DFT results

compound  space group  functional  volume [Å³ per atom]
HfSi2S6  P-31m  r²SCAN+rVV10  20.1